Calculated properties

[r²SCAN] orthorhombic K3EuGe3O8(OH)2 (Pnma), recoil-free γ-ray resonance absorption by europium-151: isomer shift against EuF3 (Eu) = 2.2 mm/s